Simulation summary

Calculations on OsBeGe (space group I4mm, tetragonal) with LAK yield an electron band mass of 0.48 m_e.
Calculations on ordered Mg0.5Cd0.5F2 (space group I41md, tetragonal) with mTASK yield an electron band mass of 0.61 m_e.
Calculations on Sn2AgCsO3 (space group C2, monoclinic) with GGA-PBEsol yield an electron band mass of 0.60 m_e.
With r2SCAN+D3(BJ), we obtain for Al2Be2Si2P3N3 (space group P1, triclinic) an electron band mass of 0.46 m_e.